Simulation summary

Task: estimate the r2SCAN result for the tetragonal Sr4AuGa (1 1 0) surface (P4/mmm) (slab thickness = 10.9 Å).
Answer: mean distance to the nearest neighbour 3.213 Å, distance between the film's outermost nuclei 8.393 Å and shortest distance between two atoms 3.142 Å

Q: What does PBEsol give for the monoclinic Ni8Cu3 (1 0 0) surface (C2/m) (slab thickness = 3.8 Å)?
A: The mean distance to the nearest neighbour is 2.350 Å, the distance between the film's outermost nuclei is 3.095 Å and the shortest distance between two atoms is 2.317 Å.

Q: What does r2SCAN give for the hexagonal Sc3AgAl3Ge2 (10-10) surface (P-62m) (slab thickness = 11.7 Å)?
A: The mean distance to the nearest neighbour is 2.667 Å, the distance between the film's outermost nuclei is 10.43 Å and the shortest distance between two atoms is 2.582 Å.

Q: What does r2SCAN give for the tetragonal VNiGa (1 1 0) surface (I4mm) (slab thickness = 11.3 Å)?
A: The mean distance to the nearest neighbour is 2.432 Å, the distance between the film's outermost nuclei is 9.917 Å and the shortest distance between two atoms is 2.342 Å.

Task: estimate the r2SCAN result for the monoclinic Na2Li2HfO4 (0 0 1) surface (C2/m) (slab thickness = 12.2 Å).
Answer: mean distance to the nearest neighbour 2.029 Å, distance between the film's outermost nuclei 10.67 Å and shortest distance between two atoms 1.856 Å

Q: What does PBEsol give for a (100)-oriented film of SrS3 (roughly 13 Å in thickness, outermost S sites occupied by Se)?
A: The mean distance to the nearest neighbour is 2.340 Å, the height between the outermost atoms is 12.88 Å and the distance from a replaced site to the nearest atom of the rest of the film is 2.234 Å.

Q: What does HSE06 give for the monoclinic CsZnBr3 (0 0 1) surface (C2/m) (slab thickness = 17.4 Å)?
A: The mean distance to the nearest neighbour is 2.665 Å, the distance between the film's outermost nuclei is 14.61 Å and the shortest distance between two atoms is 2.361 Å.

Task: estimate the PBEsol result for a (100)-oriented film of HfGe2BiO8 (roughly 10 Å in thickness, outermost O sites occupied by S).
Answer: mean distance to the nearest neighbour 1.870 Å, height between the outermost atoms 10.84 Å and distance from a replaced site to the nearest atom of the rest of the film 2.182 Å

Task: estimate the PBEsol result for a (110) film of CoGaGe (about 10 Å thick (on the ordered crystal's own axes), with Mn for the outermost Co).
Answer: mean distance to the nearest neighbour 2.414 Å, height between the outermost atoms 8.399 Å and distance from a replaced site to the nearest atom of the rest of the film 2.468 Å

Task: estimate the PBEsol result for a (110) film of Ti2MoAl (about 14 Å thick, with Ta for the outermost Ti).
Answer: mean distance to the nearest neighbour 2.676 Å, height between the outermost atoms 12.18 Å and distance from a replaced site to the nearest atom of the rest of the film 2.627 Å

Q: What does PBEsol give for a (100)-oriented film of HfPt2Cu (~8 Å slab cut parallel to {110} of the tetragonal parent structure, with Li occupying the outermost Cu sites)?
A: The mean distance to the nearest neighbour is 2.742 Å, the height between the outermost atoms is 7.400 Å and the distance from a replaced site to the nearest atom of the rest of the film is 2.953 Å.

Q: What does PBEsol give for the tetragonal Co2Zn2Ga (1 0 0) surface (P4/mbm) (slab thickness = 11.8 Å)?
A: The mean distance to the nearest neighbour is 2.344 Å, the distance between the film's outermost nuclei is 10.29 Å and the shortest distance between two atoms is 2.231 Å.

Q: What does PBEsol give for a (101)-oriented film of Sc3Ru2Pt (thickness ≈ 12 Å, indexed as {310} in the underlying cubic cell, Co substituted for the outermost Ru)?
A: The mean distance to the nearest neighbour is 2.643 Å, the height between the outermost atoms is 10.86 Å and the distance from a replaced site to the nearest atom of the rest of the film is 2.422 Å.

Q: What does r2SCAN give for the monoclinic Pt5Al (1 0 0) surface (C2/m) (slab thickness = 11.5 Å)?
A: The mean distance to the nearest neighbour is 2.641 Å, the distance between the film's outermost nuclei is 9.289 Å and the shortest distance between two atoms is 2.590 Å.

Q: What does r2SCAN give for the orthorhombic Ag3Sn (1 0 0) surface (Imm2) (slab thickness = 7.8 Å)?
A: The mean distance to the nearest neighbour is 2.812 Å, the distance between the film's outermost nuclei is 6.279 Å and the shortest distance between two atoms is 2.733 Å.

Q: What does r2SCAN+D3(BJ) give for a nanosheet of rhombohedral BaPbI (R-3m) (2L)?
A: The mean distance to the nearest neighbour is 3.319 Å, the height between the outermost atoms is 21.62 Å and the mean spacing of the layers is 12.43 Å.

Q: What does r2SCAN give for the monoclinic Ag3In2Sn2 (0 0 1) surface (C2/m) (slab thickness = 9.6 Å)?
A: The mean distance to the nearest neighbour is 2.807 Å, the distance between the film's outermost nuclei is 7.736 Å and the shortest distance between two atoms is 2.750 Å.

Q: What does r2SCAN give for the rhombohedral Ru (11-20) surface (R-3m) (slab thickness = 5.4 Å)?
A: The mean distance to the nearest neighbour is 2.554 Å, the distance between the film's outermost nuclei is 3.799 Å and the shortest distance between two atoms is 2.551 Å.

Task: estimate the PBEsol result for a (101)-oriented film of Ti4PtZn (roughly 9 Å in thickness, outermost Ti sites occupied by Nb).
Answer: mean distance to the nearest neighbour 2.660 Å, height between the outermost atoms 7.718 Å and distance from a replaced site to the nearest atom of the rest of the film 2.604 Å

Task: estimate the r2SCAN result for the cubic CaLaPdAu (1 1 0) surface (F-43m) (slab thickness = 10.2 Å).
Answer: mean distance to the nearest neighbour 2.941 Å, distance between the film's outermost nuclei 7.922 Å and shortest distance between two atoms 2.873 Å

Q: What does r2SCAN give for the tetragonal CoPt4Ni4 (1 0 0) surface (I4/mmm) (slab thickness = 11.9 Å)?
A: The mean distance to the nearest neighbour is 2.542 Å, the distance between the film's outermost nuclei is 10.57 Å and the shortest distance between two atoms is 2.363 Å.

Task: estimate the PBEsol result for the monoclinic FeIr2Ni8 (1 1 0) surface (C2/m) (slab thickness = 3.4 Å).
Answer: mean distance to the nearest neighbour 2.379 Å, distance between the film's outermost nuclei 2.754 Å and shortest distance between two atoms 2.342 Å

Task: estimate the PBEsol result for the rhombohedral CrZrCN (11-20) surface (R3m) (slab thickness = 6.3 Å) (remark: not the ground state).
Answer: mean distance to the nearest neighbour 1.901 Å, distance between the film's outermost nuclei 4.767 Å and shortest distance between two atoms 1.748 Å

Q: What does r2SCAN give for a nanosheet of In4Se3S?
A: The mean distance to the nearest neighbour is 2.606 Å, the height between the outermost atoms is 5.372 Å, the lattice constant a is 3.997 Å, the lattice constant b is 6.919 Å, the mean distance from Se to its 3 nearest neighbours is 2.645 Å and the mean distance from S to its 3 nearest neighbours is 2.547 Å.

Q: What does r2SCAN give for the (100) surface of TiGeO4 (I-4m2) (3.7 Å film)?
A: The mean distance to the nearest neighbour is 1.824 Å, the distance between the film's outermost nuclei is 2.991 Å and the shortest distance between two atoms is 1.794 Å.

Q: What does PBEsol give for the orthorhombic CeSi (0 1 0) surface (Pnma) (slab thickness = 3.8 Å)?
A: The mean distance to the nearest neighbour is 2.656 Å, the distance between the film's outermost nuclei is 2.017 Å and the shortest distance between two atoms is 2.360 Å.

Task: estimate the r2SCAN result for the cubic Ca2Rh (1 1 1) surface (Fm-3m) (slab thickness = 7.9 Å).
Answer: mean distance to the nearest neighbour 2.959 Å, distance between the film's outermost nuclei 6.056 Å and shortest distance between two atoms 2.941 Å

Task: estimate the HSE06 result for the rhombohedral Mg4SeTe3 (11-20) surface (R3m) (slab thickness = 4.5 Å).
Answer: mean distance to the nearest neighbour 2.631 Å, distance between the film's outermost nuclei 2.828 Å and shortest distance between two atoms 2.491 Å

Q: What does HSE06 give for the monoclinic FeBi2SnO6 (0 1 0) surface (P21/c) (slab thickness = 12.0 Å)?
A: The mean distance to the nearest neighbour is 2.057 Å, the distance between the film's outermost nuclei is 11.23 Å and the shortest distance between two atoms is 1.965 Å.

Task: estimate the HSE06+D3 result for a nanosheet of orthorhombic GaSeF (Pnnm) (1-layer slab).
Answer: mean distance to the nearest neighbour 1.988 Å, height between the outermost atoms 4.191 Å, lattice constant a 3.792 Å and lattice constant b 5.220 Å

Task: estimate the PBEsol result for the tetragonal IrPt3 (1 0 0) surface (P4/nmm) (slab thickness = 8.2 Å).
Answer: mean distance to the nearest neighbour 2.642 Å, distance between the film's outermost nuclei 6.664 Å and shortest distance between two atoms 2.583 Å

Q: What does rVV10 give for a sheet of orthorhombic CuGeO3 (Pmma) (1 layer) (remark: not the ground state)?
A: The mean distance to the nearest neighbour is 1.826 Å, the height between the outermost atoms is 6.456 Å, the lattice constant a is 2.973 Å and the lattice constant b is 7.650 Å.